First-principles data

We ran r²SCAN+rVV10 on Pt (001) bonded to polar orthorhombic hafnia-type ZrO2 (110) and found that its spacing is 2.08 Å.
We ran r²SCAN+rVV10 on Au (111) bonded to corundum-type In2O3 (01−12) and found that its spacing is 2.27 Å.
When Au(001) on SrO-ended SrTiO3(001) (cubic perovskite structure) is calculated with r²SCAN+rVV10, the spacing is 2.61 Å.
When K (110) bonded to LaGaO3 (120) is calculated with r²SCAN+rVV10, the spacing is 1.53 Å.
We ran r²SCAN+rVV10 on Au (111) bonded to Al-terminated Ti2AlN (0001) and found that its spacing is 1.99 Å.
When Fe (110) bonded to BiOCl (001) is calculated with r²SCAN+rVV10, the spacing is 2.19 Å.
We ran r²SCAN+rVV10 on CuZn (110) bonded to Sn-terminated SrSnO3 (010) and found that its spacing is 1.73 Å.
When Rh (111) bonded to Mo2C (101) is calculated with r²SCAN+rVV10, the spacing is 1.88 Å.
We ran r²SCAN+rVV10 on Ir (111) bonded to BaWO4 (001) and found that its spacing is 2.15 Å.
When NiAl (110) bonded to β-gallia-type Al2O3 (100) is calculated with r²SCAN+rVV10, the spacing is 2.41 Å.
When Al3Sc (111) bonded to LiGaO2 (010) is calculated with r²SCAN+rVV10, the spacing is 1.99 Å.
When Cr (110) bonded to polar orthorhombic hafnia-type HfO2 (110) is calculated with r²SCAN+rVV10, the spacing is 1.44 Å.
When Sn (100) bonded to CaMoO4 (001) is calculated with r²SCAN+rVV10, the spacing is 2.80 Å.
We ran r²SCAN+rVV10 on Ni (001) bonded to KCl (001) and found that its spacing is 2.52 Å.
When NiAl(110) on BeO(10−10) (wurtzite structure) is calculated with r²SCAN+rVV10, the spacing is 2.15 Å.
When Sn (100) bonded to La2SiO5 (−101) is calculated with r²SCAN+rVV10, the spacing is 2.24 Å.
We ran r²SCAN+rVV10 on Ag(001) on Mg-ended KMgF3(001) (cubic perovskite structure) and found that its spacing is 2.71 Å.
When CuAu(101) on SiC(110) (zinc blende structure) is calculated with r²SCAN+rVV10, the spacing is 1.95 Å.
We ran r²SCAN+rVV10 on Cr (110) bonded to KMgF3 (110) and found that its spacing is 1.86 Å.
We ran r²SCAN+rVV10 on Al (111) bonded to BaF2 (111) and found that its spacing is 2.12 Å.
When Pd (111) bonded to Mg2SiO4 (100) is calculated with r²SCAN+rVV10, the spacing is 2.11 Å.
We ran r²SCAN+rVV10 on CuPd (110) bonded to Nb-terminated Nb2AlC (0001) and found that its spacing is 2.24 Å.
We ran r²SCAN+rVV10 on Pd(111) on Sr-ended SrSnO3(010) (orthorhombic perovskite structure) and found that its spacing is 2.38 Å.
When Ni (001) bonded to Ru-terminated RuSi (111) is calculated with r²SCAN+rVV10, the spacing is 1.85 Å.
When Os (0001) bonded to β-silicon nitride-type Si3N4 (0001) is calculated with r²SCAN+rVV10, the spacing is 1.75 Å.
When Na(110) on BN(110) (zinc blende structure) is calculated with r²SCAN+rVV10, the spacing is 2.30 Å.
When TiN (001) bonded to La2SiO5 (100) is calculated with r²SCAN+rVV10, the spacing is 2.15 Å.
When Cu (111) bonded to LiTaO3 (11−20) is calculated with r²SCAN+rVV10, the spacing is 1.72 Å.
When Cu (111) bonded to YTaO4 (010) is calculated with r²SCAN+rVV10, the spacing is 2.17 Å.
We ran r²SCAN+rVV10 on Pt3Sn(111) on SiO2(001) (α-cristobalite structure) and found that its spacing is 1.22 Å.
We ran r²SCAN+rVV10 on CuAu (101) bonded to YPO4 (100) and found that its spacing is 2.07 Å.
When Ru (0001) bonded to diamond-type C (111) is calculated with r²SCAN+rVV10, the spacing is 1.97 Å.